Calculated properties

[r²SCAN+rVV10] W4SiSe7 in No. 8, pair in the far arrangement: defect pairing energy (negative when pairing is favourable) = -0.033 eV
[SCAN+rVV10] Ta2Y5LaO14 in No. 1, short dopant–dopant distance (remark: doubtful: it includes the strain energy of another functional's geometry): defect pairing energy (negative when pairing is favourable) = 0.658 eV
[r²SCAN+rVV10] ZnNi2Co3Si9 in No. 15, pair in the far arrangement (remark: doubtful: it includes the strain energy of another functional's geometry): defect pairing energy (negative when pairing is favourable) = 0.171 eV
[DFT-PBEsol] ZnBa2Si2SO6 in No. 1, pair arrangement: intermediate: defect pairing energy (negative when pairing is favourable) = -0.072 eV
[DFT-r2SCAN] CdZn5Mg2Se8 in No. 1, short dopant–dopant distance: defect pairing energy (negative when pairing is favourable) = -0.059 eV
[r²SCAN+D3(BJ)] FeIn7Se8 in No. 6, pair arrangement: intermediate (remark: doubtful): defect pairing energy (negative when pairing is favourable) = 0.033 eV
[optB88-vdW] Sn2Al19Pt28La7 in No. 1, pair in the far arrangement (remark: doubtful: it includes the strain energy of another functional's geometry): defect pairing energy (negative when pairing is favourable) = -1.359 eV
[HSE12s] Ga9Au2Cu10Mg3Ca6 in No. 21, short dopant–dopant distance (remark: doubtful: it includes the strain energy of another functional's geometry): defect pairing energy (negative when pairing is favourable) = 0.025 eV
[mBEEF] TaTi7N4 in C2/m, far pair (remark: doubtful: it includes the strain energy of another functional's geometry): defect pairing energy (negative when pairing is favourable) = 0.072 eV
[optPBE-vdW] Al2NiCo7Sc2 in No. 6, pair in the far arrangement (remark: doubtful: it includes the strain energy of another functional's geometry): defect pairing energy (negative when pairing is favourable) = -0.019 eV
[MACE-MPA-0 (machine-learned potential)] La5ZrZn6Sn6 in P31m, close pair: defect pairing energy (negative when pairing is favourable) = -0.513 eV
[MACE-MPA-0 (machine-learned potential)] AgCu8Au9 in No. 12, short dopant–dopant distance: defect pairing energy (negative when pairing is favourable) = 0.085 eV
[rMS-RPBEl] In3Si3PTe8 in No. 1, short dopant–dopant distance (remark: doubtful: it includes the strain energy of another functional's geometry): defect pairing energy (negative when pairing is favourable) = 0.047 eV
[DFT-HSE06] RuTi6Si11 in No. 1, pair arrangement: intermediate (remark: doubtful: it includes the strain energy of another functional's geometry): defect pairing energy (negative when pairing is favourable) = -0.570 eV
[DFT-r2SCAN] Ta7YSe4 in No. 44, pair in the far arrangement (remark: doubtful: it includes the strain energy of another functional's geometry): defect pairing energy (negative when pairing is favourable) = -2.973 eV
[PET-OMAD-S (machine-learned potential)] Nb9Pd25Ge2 in Immm, middle pair: defect pairing energy (negative when pairing is favourable) = -0.045 eV